Computed values

Crystal & Case & Theory & Remark & Isotropic ¹⁷O hyperfine coupling [MHz] & Principal ¹⁷O hyperfine value (smallest in size) [MHz] & Principal ¹⁷O hyperfine value (middle in size) [MHz] & Principal ¹⁷O hyperfine value (largest in size) [MHz] \\
\hline
low-density a-InGaZnO4 (ρ = 4.75 g/cm³) & O atom (neighbours Zn at 1.85 Å (which has 3 O), In at 2.06 Å (5 O), In at 2.15 Å (5 O); 3.59 Å from the defect) at an O vacancy holding one H (charge 0; as H on metal; the missing O was bonded to 2 In and 1 Zn; nearest metals In at 1.6 Å, Zn at 2.4 Å, In at 2.4 Å, Ga at 3.0 Å and In at 3.7 Å) & LAK on r²SCAN geometries & not checked against measurements; a learned potential made the glass; it may ionize in a larger cell; this form is never the stable one in HSE06 & -64.0 & -52.5 & -52.9 & -86.5 \\